The 155Gd Mössbauer effect in NaGd₂TaO₆ (space group No. 14) was studied in r2SCAN, where its Gd isomer shift relative to the SmPd₃ source equals 0.55 mm/s, its eQV_zz(Gd) equals 8.57 mm/s, its zz component of the Gd electric-field-gradient tensor in its principal axis system equals 19.5 ×10²¹ V/m² and its asymmetry parameter of the electric field gradient at Gd equals 0.97.